Computed values

[SevenNet-0 (machine-learned potential)] LiBiS2 (space group R-3m, rhombohedral), +0.75% biaxial strain in the (0001) plane: volume = 22.0 Å³/atom
[r2SCAN+rVV10] Hf3S2Se3Te (space group P3m1): volume = 25.1 Å³/atom
[r2SCAN] Sr2Ag2SiGe (space group P4mm): volume = 24.8 Å³/atom
[r2SCAN] Pd3CuAu2In6 (space group R-3, rhombohedral): volume = 20.8 Å³/atom
[PBEsol] HgAl2 (space group Fm-3m, cubic): volume = 20.4 Å³/atom
[PBEsol] Al6P2AsSb3 (space group P3m1, trigonal): volume = 25.0 Å³/atom
[rev-vdW-DF2] LuCu4In (space group F-43m, cubic), +3.6% biaxial strain in the (001) plane: volume = 15.8 Å³/atom
[r2SCAN] ZrPt5As (space group P4/mmm, tetragonal): volume = 16.6 Å³/atom